DFT-PBEsol run on HfCoNi4 in F-43m, Au substituting for Ni, 1 in 16 finished: density of electronic states g(E) within roughly 0.4 eV on either side of the Fermi level = 1.235 states/eV per atom, spin polarization P close to the Fermi level = -48.00 %, net spin magnetisation per cell = 8.247 μ_B, largest single-site spin moment (m_max) = 1.547 μ_B
DFT-PBEsol run on Pt₃Zn₂ in #123 finished: density of electronic states g(E) within roughly 0.2 eV on either side of the Fermi level = 0.470 states/eV per atom
DFT-PBEsol run on Cd₃Se₂Te in #157, point defect Ga_Cd (next to 4 Se), 1 out of 18 finished: energy of substitution = 0.73 eV
G0W0+BSE run on TiSi3O8 in P3m1 finished: E_B of the lowest-lying direct exciton = 2.495 eV, lowest bright exciton energy = 5.532 eV, BSE refractive index at 589 nm = 1.538
DFT-PBEsol run on wolframite-type MgMoO₄(001) surface, 9.8 Å thin film finished: specific surface energy = 0.89 J/m2
hybrid DFT (HSE06) run on Sr₂BiI in #166 finished: calculated minimum direct band gap = 1.603 eV
DFT (LDA) run on BaYPt₂(110) surface in #123, 5.0 Å thin film (remark: doubtful: it includes the strain energy of another functional's geometry) finished: specific surface energy = 0.90 J/m2
DFT-PBEsol run on D022 VPd3 in I4/mmm, Pb substituting for Pd (site 1 of 2), 1 in 24 (remark: doubtful: the cell isn't fully relaxed) finished: density of electronic states g(E) within roughly 0.4 eV on either side of the Fermi level = 0.858 states/eV per atom, spin polarization P close to the Fermi level = 25.31 %, net spin magnetisation per cell = 4.492 μ_B, largest single-site spin moment (m_max) = 0.655 μ_B